rev-vdW-DF2//r²SCAN+rVV10 run on hydroxylated (101) surface of α-cristobalite SiO2, 4.9 OH nm⁻², all single silanols, reaction O-SiH(NMe2)2* + OH → O-Si(NMe2)2(OH)* + H (ligand's substitution by a radical; following O-H* + SiH(NMe2)3 → O-SiH(NMe2)2* + HNMe2; the grafted Si is bonded to one O of the surface), surface cell area 1.63 nm² (remark: not checked against measurements; the surface has already gained unpaired spins) finished: pre-reaction adsorption energy, negative when bound = -1.82 eV
rev-vdW-DF2//r²SCAN+rVV10 run on H-terminated Si(111) with one H per top-layer Si atom, etch step (*Si)3SiCl + Cl2(g) → (*Si)2SiCl2 + *SiCl (Cl2 breaking the Si-Si back bond), surface unit cell of 1.15 nm² (remark: not checked against measurements) finished: binding energy of the reactant on the surface before reaction (negative if bound) = -0.25 eV
rev-vdW-DF2//r²SCAN+rVV10 run on Cl/Ge(100)-(2×1) with Cl-Ge-Ge-Cl dimers, etch step (*Ge)2(*GeCl)GeCl + H2O(g) → (*Ge)2GeCl(OH) + *GeHCl (H2O breaking the Ge-Ge dimer bond), 1.28 nm² supercell (remark: not checked against measurements) finished: initial-state adsorption energy Ead (negative for binding) = -0.36 eV, product energy minus the sum of the isolated reactant energies = 0.62 eV, net energy change from non-interacting reactants to product at the preferred site among those tested = 0.51 eV
HSE06-D3(BJ)//r²SCAN+rVV10 with a ωB97M-V cluster correction run on otherwise H-passivated Si(110) surface, reaction AsH3(g) → AsH2* + H* (dissociative adsorption) at two bonded surface atoms (bare Ge and bare Ge), surface cell area 1.25 nm² (remark: not checked against measurements) finished: pre-reaction adsorption energy, negative when bound = -0.76 eV, reaction energy with the separated reactants as the zero of energy, to the product = -2.00 eV
rev-vdW-DF2//r²SCAN+rVV10 run on amorphous HfF4, ligand transfer F* + BCl3 → Cl* + BFCl2, which hands Cl to a top Hf atom (originally bonded to 6 F), 1.39 nm² cell (remark: not checked against measurements; one site of one small amorphous model) finished: binding energy of the reactant on the surface before reaction (negative if bound) = -0.43 eV, energy of reaction between the separated reactants and the separated products = -0.34 eV, energy of reaction from the isolated reactants to the adsorbed products, without desorption = -0.45 eV, reaction energy of the product desorption step = 0.11 eV
ωB97M-V//r²SCAN+rVV10 run on bare amorphous HfO2 surface, ligand transfer O* + SiF4 → O-SiF3* + F*, which hands F to a top Hf atom (originally bonded to 5 O), surface unit cell of 1.19 nm² (remark: not checked against measurements; a ligand has nearly transferred in the adsorbed state; one patch of a glass that a learned potential made) finished: binding energy of the reactant on the surface before reaction (negative if bound) = -2.49 eV
rev-vdW-DF2//r²SCAN+rVV10 run on otherwise H-covered 4H-SiC(0001) with bilayer steps, reaction SiHCl3(g) → SiCl3* + H* (dissociative adsorption; SiCl3 goes to the C atom and H to the Si atom) at an atom of a step's edge and the lower terrace's nearest (bare C and bare Si), 2.62 nm² cell (remark: not checked against measurements) finished: pre-reaction adsorption energy, negative when bound = -0.40 eV, reaction energy with the separated reactants as the zero of energy, to the product = -2.59 eV
RPBE//r²SCAN+rVV10 run on clean Si(001)-(2×1), reaction AsH3(g) → AsH2* + H* (dissociative adsorption; AsH2 goes to the Si atom and H to the P atom) at the two atoms of one dimer (bare Si and bare P), surface cell area 2.36 nm² (remark: not checked against measurements; the adsorbed state is at another site) finished: pre-reaction adsorption energy, negative when bound = -0.38 eV